Computed values

DFT-LDA gives germanium nitride in P31c, #159 a theoretical bandgap of 2.4 eV.
PET-OMAD-S (machine-learned potential) gives In7AlAs8 in Pmm2 a cell volume per atom of 28 A^3/atom.
GLLB-SC gives a 2D form of WSeTe (uniaxial strain ε<sub>yy</sub> = +2%, y in-plane and ⊥ shortest lattice vector) an orientationally averaged effective hole mass (harmonic average) of 0.417 m₀.
GGA-PBEsol predicts that Li<sub>8</sub>S<sub>3</sub>O in Pm-3m, #221 has a theoretical bandgap of 2.9 eV.